According to GGA-PBEsol, the Cu₄Co₃ (1 1 0) surface in Imm2 (10.1 Å film) has a surface energy of 1.99 J/m².

At the r²SCAN level, the SnIrCa (1 0 0) surface in P4/nmm (11.0 Å film) shows an average DOS within approximately ±0.2 eV of the Fermi level of 0.524 states/eV per atom.

At the r²SCAN level, gallium replacing tin (6-fold site) in Sn₃RuSr in I4mm (1 in 15) (remark: doubtful: the cells may differ in a second way, such as a distortion that only some of them made, so their differences needn't come from the stated change) shows an average DOS within approximately ±0.4 eV of the Fermi level of 0.543 states/eV per atom.

At the evGW0@r2SCAN level, KCl₃ in P1̄ shows a calculated Eg^dir of 5.863 eV.

At the HSE level, InZnAsSe in R3m shows a mean atomic volume of 26.0 Å³/atom.

According to MACE-MPA-0 (machine-learned potential), the WV₂HfN₂ (1 1 0) surface in P4mm (6.5 Å film) has a surface energy of 1.79 J/m².

At the r²SCAN level, IrRuLaB₂ in I4̄m2 shows a mean atomic volume of 15.8 Å³/atom.

According to MACE-MPA-0 (machine-learned potential), Gd2B3C2 in Cmmm has a mean atomic volume of 12.6 Å³/atom.

According to HSEsol, VMoW₂Se₈ in Pmm2 has an average DOS within approximately ±0.4 eV of the Fermi level of 0.246 states/eV per atom.

According to r2SCAN+rVV10, selenium replacing iodine (site 1 of 2) in NbBr₂I₂ in Immm (1 in 16) has a net spin magnetization integrated over the cell of 1 μB and a max. atomic spin moment ms of 0.362 μB.

At the GGA-PBEsol level, the (10-10) surface of MnCoGe in P63/mmc (10.4 Å film) shows a surface energy of 2.17 J/m².

At the GGA-PBEsol level, Ge substituting for As (site 3 of 6) in GaAl3B2As6 in P3m1 (1 in 24) (remark: doubtful) shows a net spin magnetization integrated over the cell of 0.464 μB and a max. atomic spin moment ms of 0.079 μB.

At the r²SCAN level, Co substituting for V in C15 TaV2 in Fd-3m (1 in 16) shows an average DOS within approximately ±0.4 eV of the Fermi level of 0.949 states/eV per atom.

According to r2SCAN+SOC, the Pd₂Ta (1 0 0) surface in Immm (7.1 Å film) has an average DOS within approximately ±0.2 eV of the Fermi level of 0.756 states/eV per atom.

Measurements on Cu3P (P63cm) find a formation enthalpy of -36.2 kcal/mol (298 K). According to SG4, hexagonal Cu₃P (remark: doubtful: it includes the strain energy of another functional's geometry) has a formation energy of -0.09 eV/atom.

At the mBEEF level, the CuSrGe (0 0 1) surface in P2₁3 (12.9 Å film) shows an average DOS within approximately ±0.2 eV of the Fermi level of 0.538 states/eV per atom.

At the r²SCAN level, thallium replacing aluminum (12-fold site) in Al₁₁Sr₃ in C2/m (1 in 22) shows an average DOS within approximately ±0.4 eV of the Fermi level of 0.358 states/eV per atom.

At the r²SCAN level, the MnZr₂Hf₃ (1 0 0) surface in Cmmm (4.9 Å film) shows a surface energy of 1.67 J/m².

At the vdW-DF-cx level, Tl2MnBrCl5 in I4mm shows a magnetic moment per atom of 0.33 μB/atom.

According to PET-OMat-S (machine-learned potential), Ga₃InNi₂Fe₈ in Pm has a formation energy of -0.09 eV/atom.

At the vdW-DF3-opt2 level, sodium replacing lithium in LiSO₃F in C2/m (1 in 8) shows a calculated largest energy gap near the Fermi level of 5.939 eV and a calculated HOMO-LUMO energy gap ΔEHL of 5.939 eV.

At the r²SCAN level, PdCo₂La₆ in P3̄1m shows a formation energy of -0.14 eV/atom.

According to r2SCAN+SOC, the Mo₃Zr₂Si₄ (0 1 0) surface in P2₁/c (10.1 Å film) has an average DOS within approximately ±0.2 eV of the Fermi level of 0.535 states/eV per atom.

At the HISS+SOC level, Pb₂Pt in I4/mcm shows an average DOS within approximately ±0.2 eV of the Fermi level of 0.434 states/eV per atom.